First-principles data

C5Si4Sn (No. 119) by PBE -> volume per atom 11.6 Å^3/atom
Se2TaTe2W (No. 187) by r2SCAN+rVV10 -> DOS near EF (about ±0.2 eV) 0.815 states/eV per atom
ScY (No. 187), biaxially strained by +1.2% in the (0001) plane by PET-MAD-S 1.6 (machine-learned potential) -> volume per atom 29.8 Å^3/atom
marcasite-type As2Ru, biaxially strained by +2% in the (001) plane by r²SCAN (remark: without LO-TO splitting) -> maximum zone-center phonon frequency (no LO-TO splitting) 284 cm⁻¹
GaSb (Pa-3) by SevenNet-0 (machine-learned potential) -> enthalpy of formation -0.05 eV/atom [measured: GaSb (F-43m): formation enthalpy -41.8 kJ/mol (298 K)]
CoNiSi (No. 216), cell parameters taken from PtNiSi by LDA -> magnetic moment 0.55 μB/atom
Cl6Cs4Zn (No. 229) by PET-MAD-S 1.6 (machine-learned potential) -> compression modulus 13 GPa
As4Ge2Sr3 (No. 14) by PBEsol -> minimum distance from Sr to its nearest neighbors 3.094 Å, maximum distance from Sr to its first-shell neighbors 3.657 Å